{"formula": "gas-phase ion-pair formation e⁻ + PH2(SMe) → PH2⁻ + SMe⁺ (rearranged) + e⁻", "xc": "PBE0-D3(BJ)//ωB97X-D3(BJ)", "remark": "not checked against measurements", "thermochemical threshold energy at 0 K [eV]": 9.55}
{"formula": "β-Ga2O3", "sg": "C2/m", "case": "Li on Ga's site next to Zr on Ga's site, charge +1, spin 1, on the Ga site with 4 O at a mean 1.84 Å and the Ga site with 6 O at a mean 2.00 Å, about C1 symmetry, nucleus: Ga with 4 O at 1.81 to 1.89 Å, 3.54 Å from the atom with the most spin", "xc": "PBEsol on HSE06 geometries", "net spin on the atom (in its Voronoi cell) [electrons]": -0.004}
{"formula": "amorphous Ga-Zn oxide (Ga:Zn = 1:1)", "case": "O atom (neighbours Ga at 1.83 Å (which has 4 O), Ga at 1.90 Å (4 O), Ga at 1.93 Å (5 O)), defect-free, quenched sample 7", "xc": "r2SCAN meta-GGA", "remark": "not checked against measurements; a learned potential made the glass", "initial-state O 1s binding-energy shift (relative to its element's mean in the defect-free film) [eV]": 0.28}
{"formula": "clean, distorted cubic TaN(100) surface", "case": "F atom (bonded to B, and to Ta of the surface; one of 2 alike) of intact adsorbed BF3, coverage 0.65 per nm²", "xc": "r2SCAN ΔSCF on r2SCAN+rVV10 geometries", "remark": "not checked against measurements; the thin slab distorts; the surface is metastable, as it has a lower form; the slab is probably too thin, so it may be 0.4 eV off", "core-level F 1s binding-energy shift (relative to F bonded to B in gaseous BF3, after adding the adsorbate-free surface's work function) [eV]": -4.48, "initial-state part of the F 1s shift (relative to F bonded to B in gaseous BF3, after adding the adsorbate-free surface's work function) [eV]": -1.04, "final-state (screening) part of the F 1s shift (relative to F bonded to B in gaseous BF3, after adding the adsorbate-free surface's work function) [eV]": -3.44}
{"formula": "adsorbate-free Mo (110) facet", "case": "C atom (bonded to 3 H, and to 2 Mo of the surface) of intact adsorbed AlHMe2, coverage 0.89 per nm²", "xc": "r2SCAN ΔSCF on r2SCAN+rVV10 geometries", "remark": "not checked against measurements; partly dissociated, with a bond stretched by over 18%; at best metastable, as a reacted form is lower", "core-level C 1s binding-energy shift (relative to C bonded to 3 H and Al in gaseous AlHMe2, after adding the adsorbate-free surface's work function) [eV]": -0.96, "initial-state part of the C 1s shift (relative to C bonded to 3 H and Al in gaseous AlHMe2, after adding the adsorbate-free surface's work function) [eV]": 2.24, "final-state (screening) part of the C 1s shift (relative to C bonded to 3 H and Al in gaseous AlHMe2, after adding the adsorbate-free surface's work function) [eV]": -3.20}
{"formula": "α-cristobalite SiO2(101) with 4.9 single silanols per nm²", "case": "band of the Al-C stretch of CH3 bonded to Al (mixed with the antisymmetric Al-O stretch of O bonded to two Al and C; one mode per cell) at the reacting site after the step O-SiMe3* + [AlMe2(OiPr)]2 → O-Al2Me3(OiPr)2* + SiMe4 (earlier: SiMe3(NMe2) binds at O-H and loses NMe2 as HNMe2), 1.6 nm² cell", "xc": "DFT (PBEsol)", "remark": "such values missed their lab check in r2SCAN+rVV10; the product may have lower forms; less sure, as it couples to atoms that were held", "harmonic wavenumber [cm-1]": 689}
{"formula": "gaseous Ga(NCO)3", "case": "name: tris(isocyanato)gallium", "xc": "binary-encounter-Bethe (BEB) theory on G0W0 levels//ωB97X-D3(BJ)", "remark": "not checked against measurements", "total electron-impact ionization cross section at 100 eV [Å²]": 15.8, "total electron-impact ionization cross section at 200 eV [Å²]": 13.7, "total electron-impact ionization cross section at 500 eV [Å²]": 8.76, "total electron-impact ionization cross section at 1000 eV [Å²]": 5.54}
{"formula": "interstitial H atom near the interface of HfO2 with GaN(0001)", "case": "5.1 Å into the GaN from interface 2, the N face, (000-1), of GaN against HfO2, bonded to 1 N at charge +1, bonded to 3 Ga at charge -1", "xc": "HSE06 hybrid DFT", "remark": "one site in one model; this method missed its lab check", "effective correlation energy U (charge 0) [eV]": -2.44}
{"formula": "orthorhombic SrBi2Ta2O9", "sg": "Cmc21", "case": "nitrogen interstitial defect", "xc": "r2SCAN meta-GGA", "distance from the N atom to its nearest neighbour, O (charge +5) [Å]": 1.25, "distance from the N atom to its nearest neighbour, O (charge +3) [Å]": 1.24, "distance from the N atom to its nearest neighbour, O (charge 0) [Å]": 1.36, "distance from the N atom to its nearest neighbour, O (charge -1) [Å]": 1.47, "distance from the N atom to its nearest neighbour, Ta (charge -3) [Å]": 2.07}
{"formula": "oxygen interstitial near the interface between orthorhombic Hf0.5Zr0.5O2(100) and amorphous SiO2", "case": "0.4 Å into the orthorhombic Hf0.5Zr0.5O2 from interface 2, bonded to 1 Hf + 1 Si + 1 Zr at charge +2, bonded to 1 Hf + 1 Si + 1 Zr at charge -2", "xc": "HSE06 hybrid DFT", "remark": "one site in one model; shallow levels aren't counted; its rebonding leaves an atom further out short of a bond; the defect moves or rebonds away from this site; its depth differs with its charge", "stable charge with the Fermi level at the VBM of orthorhombic Hf0.5Zr0.5O2 [e]": 2, "stable charge with the Fermi level at the CBM of orthorhombic Hf0.5Zr0.5O2 [e]": -2}
{"formula": "Ge adatom on bare AlN(10-10)", "xc": "DFT (PBEsol)", "remark": "not checked against measurements", "adsorption energy from the free atom (negative if bound) [eV]": -3.236}
{"formula": "ordered Hf0.5Zr0.5O2", "sg": "P21", "case": "rhodium atom occupying a zirconium lattice site, an ordered alloy", "xc": "DD-RSH-CAM", "remark": "not converged with the cell's size; less sure for a partly filled d or f shell; a charge may not be stable; the carriers may be the host's own", "transition level above valence band (+3/+2) [eV]": 0.94, "transition level below conduction band (+3/+2) [eV]": 5.78}
{"formula": "gas-phase dissociation Se(OiPr)2 → Se(OiPr) + OiPr", "xc": "r2SCAN-D4//ωB97X-D3(BJ)", "remark": "not checked against measurements", "bond dissociation energy at 0 K [eV]": 2.31}
{"formula": "V_O with 2 H added near the interface of Al2O3 on As-terminated In0.5Ga0.5As(001)", "case": "1.0 Å into the amorphous Al2O3 from interface 1, the upper As-terminated (001) face of In0.5Ga0.5As against Al2O3", "xc": "r2SCAN meta-GGA", "remark": "one site in one model; this method missed its lab check", "Al-H bond length (charge state 0) [Å]": 1.563, "harmonic Al-H stretch wavenumber (charge state 0) [cm-1]": 1987, "anharmonic Al-H stretch wavenumber (charge state 0) [cm-1]": 1926, "harmonic Al-D stretch wavenumber (charge state 0) [cm-1]": 1430, "anharmonic Al-D stretch wavenumber (charge state 0) [cm-1]": 1399}
{"formula": "h-BN", "case": "aluminum atom occupying a boron lattice site complexed with an aluminum atom occupying a boron lattice site, at the measured lattice, charge +1, spin 1/2, about C2 symmetry, nucleus: N with 1 B at 1.41 Å and 2 Al at 1.80 Å, with the most spin", "xc": "HSE06 hybrid DFT", "net p spin on the atom (in its PAW sphere) [electrons]": 0.475}
{"formula": "a-In-Zn-O (cation ratio In:Zn = 1:2)", "case": "Zn atom (bonded to 4 O; 3.72 Å from the defect) at an O vacancy holding two H (charge 0; as two H on metals; the missing O was bonded to 1 In and 3 Zn; nearest metals Zn at 1.9 Å, Zn at 2.0 Å, In at 2.1 Å, Zn at 2.7 Å and Zn at 2.9 Å)", "xc": "r2SCAN meta-GGA", "remark": "not checked against measurements; a learned potential made the glass; with the core hole its sign may differ", "initial-state Zn 1s binding-energy shift (relative to its element's mean in the defect-free film) [eV]": 0.03, "initial-state Zn 1s binding-energy shift (relative to the same atom without the defect) [eV]": 0.07}
{"formula": "a-Ga-Zn-O (cation ratio Ga:Zn = 5:1)", "case": "O atom (neighbours Ga at 1.83 Å (which has 4 O), Ga at 1.84 Å (4 O), Ga at 1.91 Å (4 O)), defect-free, quenched sample 5, 1 eV broadening, energy scale calibrated to ZnO's measured peak", "xc": "r2SCAN with half a core hole", "remark": "such values missed their lab check; a learned potential made the glass", "onset of the O K-edge absorption (where the cross-section reaches 0.25 Mb) [eV]": 533.11, "centroid of the O K-edge absorption (over 528 to 548 eV) [eV]": 539.63, "peak energy of the O K-edge absorption (1st of 2 peaks) [eV]": 534.3, "peak energy of the O K-edge absorption (2nd of 2 peaks) [eV]": 538.7}
{"formula": "TiN(001)/a-SiO2/TiN(001) (+1.7 O/nm²)", "case": "O atom (bonded to 1 Si at 1.59 Å and 1 Ti at 1.88 Å with an angle of 148°; 3.2 Å from the defect's centre; 2.1 Å into the amorphous SiO2 from the electrode's outer plane) at O on N's site (in the electrode's outer plane) in a stack", "xc": "LAK ΔSCF on r2SCAN geometries", "remark": "atoms' shifts narrowly missed their lab check; one small model of the interface", "core-level O 1s binding-energy shift (relative to the same atom without the defect) [eV]": 0.06}
{"formula": "WSi2", "sg": "I4/mmm", "case": "antimony diffusing interstitially", "xc": "r2SCAN meta-GGA", "remark": "not checked against measurements; may not be converged with the cell's size", "solution energy at the highest saddle (against bulk Sb) [eV]": 12.01}
{"formula": "GaN", "case": "fluorine atom occupying a nitrogen lattice site complexed with a lithium atom occupying a gallium lattice site, charge +1, spin 1/2, about Cs symmetry, nucleus: Li with 3 N at 1.92 to 2.37 Å and 1 F at 2.07 Å, part of the defect, 2.37 Å from the atom with the most spin", "xc": "HSE06 hybrid DFT", "principal ⁷Li hyperfine value (smallest in size) [MHz]": -1.08, "principal ⁷Li hyperfine value (middle in size) [MHz]": -9.43, "principal ⁷Li hyperfine value (largest in size) [MHz]": -9.78}
{"formula": "HCl on nickel-terminated δ-Ni2Si(100) (axes b < a < c) with a pre-existing SiCl coverage of 3.8 per nm²", "case": "1.05 nm² cell", "xc": "rev-vdW-DF2", "shortest bond from adsorbate Cl to surface Ni [Å]": 2.33, "Cl-H bond length within the adsorbate [Å]": 1.32}
{"formula": "HF attack on SiH2(OH)-H with Si–H cleavage in water", "case": "3 further explicit waters, etchant at 1 mol/L, associative path", "xc": "r2SCAN-D4/SMD//B3LYP-D4", "remark": "this method missed its lab check; in ωB97M-V/SMD it lies below a neighboring minimum, so is no barrier from that side", "Gibbs energy of the first transition state relative to the separated reactants (Si-F forms and 2 H transfers, 25 °C) [kJ/mol]": 44.6}
{"formula": "Ni–ligand bond scission in Ni(CH3CH(CH2)NCHCHNCH(CH3)CH3)* forming Ni* and CH3CH(CH2)NCHCHNCH(CH3)CH3* on NiAl(100) with Al termination", "xc": "rev-vdW-DF2", "remark": "this method missed its lab check", "activation barrier from the adsorbed reactant [eV]": 1.04}
{"formula": "Si", "case": "substitutional gold complexed with substitutional gallium, net spin 2 μB at charge 0 and 1 μB at charge -1", "xc": "HSE06 hybrid DFT", "remark": "the spin is unsure", "transition level above valence band (0/-1) [eV]": 0.66, "transition level below conduction band (0/-1) [eV]": 0.48}
{"formula": "gaseous Hf(NH2)(NMe2)2", "case": "name: amidobis(dimethylamido)hafnium", "xc": "G0W0@ωB97X-D3(BJ)//ωB97X-D3(BJ)", "remark": "not checked against measurements", "binding energy of occupied level 1 (counted from the highest, with levels of like energy grouped) [eV]": 5.6, "binding energy of occupied level 2 (counted from the highest, with levels of like energy grouped) [eV]": 8.2, "binding energy of occupied level 3 (counted from the highest, with levels of like energy grouped) [eV]": 8.5, "binding energy of occupied level 4 (counted from the highest, with levels of like energy grouped) [eV]": 9.4, "binding energy of occupied level 5 (counted from the highest, with levels of like energy grouped) [eV]": 11.0, "binding energy of occupied level 6 (counted from the highest, with levels of like energy grouped) [eV]": 11.2}
{"formula": "alpha-Al2O3", "sg": "R-3c", "case": "molybdenum interstitial defect, charge +1, spin 1/2, about Ci symmetry, nucleus: Al with 6 O at 1.80 to 2.17 Å and 1 Mo at 2.26 Å, 2.26 Å from the atom with the most spin, mean of 2 alike", "xc": "r2SCAN on HSE06 geometries", "remark": "the isotropic part lacks core polarization", "isotropic ²⁷Al hyperfine coupling a [MHz]": -28.8, "axial ²⁷Al hyperfine coupling b (A∥ = a + 2b) [MHz]": 0.54}
{"formula": "(100) face of Si0.5Ge0.5 with a dimer reconstruction of 2×1 periodicity and one chemisorbed chlorine per dimer atom", "case": "one impact of a neutral 50 eV Ar atom, incident along the normal, on a line that passes 1.58 Å from Cl 1.9 Å above the top and 1.82 Å from Si 2.5 Å below the top, slab at 0 K, at the moment of the greatest force on the projectile", "xc": "r2SCAN molecular dynamics", "remark": "one trajectory, not a mean", "force on the projectile [eV/Å]": 56.4, "distance from the projectile to the nearest Ge atom [Å]": 1.49, "kinetic energy of the projectile [eV]": 11.41}
{"formula": "a-Si3N4 with NH2 and NH surface densities of 4.3 and 4.3 nm⁻²", "case": "band of the bend of NH bonded to two Si (mixed with the antisymmetric Si-N stretch of NH bonded to two Si; the higher in wavenumber of 2 such; one mode per cell) at the reacting site before the step N-H* + Hf(NMe2)4 → N-Hf(NMe2)3* + HNMe2, 1.2 nm² cell", "xc": "rev-vdW-DF2", "remark": "not checked against measurements; one small patch, and a learned potential made the glass", "infrared intensity (per cell, field normal to the surface) [km/mol]": 5.2}
{"formula": "amorphous In-Ga-Zn oxide (In:Ga:Zn = 2:3:1)", "case": "O atom (neighbours Ga at 1.78 Å (which has 4 O), In at 2.05 Å (5 O), In at 2.18 Å (6 O)), defect-free, quenched sample 5, 1 eV broadening, energy scale calibrated to ZnO's measured peak", "xc": "r2SCAN with half a core hole", "remark": "such values missed their lab check; a learned potential made the glass", "onset of the O K-edge absorption (where the cross-section reaches 0.25 Mb) [eV]": 531.91, "centroid of the O K-edge absorption (over 528 to 548 eV) [eV]": 538.81, "peak energy of the O K-edge absorption (1st of 3 peaks) [eV]": 534.3, "peak energy of the O K-edge absorption (2nd of 3 peaks) [eV]": 538.1, "peak energy of the O K-edge absorption (3rd of 3 peaks) [eV]": 547.2}
{"formula": "hydroxylated (-111) surface of monoclinic HfO2 with 2.3 terminal OH/nm² and 2.3 bridging OH/nm²", "case": "band of the O-H stretch of hydrogen-bonded OH bonded to two Hf (the 2nd highest in wavenumber of 3 such; one mode per cell) at the reacting site after the step O-H* + TaCl5 → O-TaCl4* + HCl, 1.3 nm² cell", "xc": "DFT (PBEsol)", "remark": "such values missed their lab check in r2SCAN+rVV10; the product may have lower forms", "harmonic wavenumber [cm-1]": 2829}
{"formula": "hexagonal La2O3", "sg": "P-3m1", "case": "fluorine atom occupying an oxygen lattice site complexed with a vacancy on the oxygen sublattice, charge -3, spin 1, on the O site with 6 La at a mean 2.73 Å and the O site with 4 La at a mean 2.39 Å, about C1 symmetry, nucleus: O with 4 La at 2.36 to 2.45 Å, 5.97 Å from the atom with the most spin", "xc": "DD-PBE0 on HSE06 geometries", "remark": "the ground state is unsure", "isotropic ¹⁷O hyperfine coupling a [MHz]": -3.79, "axial ¹⁷O hyperfine coupling b (A∥ = a + 2b) [MHz]": -0.40, "net spin on the atom (in its Voronoi cell) [electrons]": 0.007}
{"formula": "amorphous Al2O3 on amorphous InGaZn4O7", "case": "O atom (bonded to 2 Al at 1.77 to 1.79 Å and 1 In at 2.09 Å; bonded to the added In; 0.1 Å into the amorphous Al2O3 from the interface) at In on Al's site (charge 0; 0.9 Å into the amorphous Al2O3 from the interface) in a stack", "xc": "PBEsol ΔSCF on HSE06 geometries", "remark": "atoms' shifts narrowly missed their lab check; one small model of the interface", "core-level O 1s binding-energy shift (relative to the mean line inside the amorphous Al2O3 without the defect) [eV]": 0.57, "initial-state part of the O 1s shift (relative to the mean line inside the amorphous Al2O3 without the defect) [eV]": 0.95, "final-state (screening) part of the O 1s shift (relative to the mean line inside the amorphous Al2O3 without the defect) [eV]": -0.38}